- RbNaCdS2 (I-4m2): r2SCAN theoretical band gap 2.06 eV
- ZrOTe (P4/nmm, #129): HISS+SOC volume 20.3 Å³/atom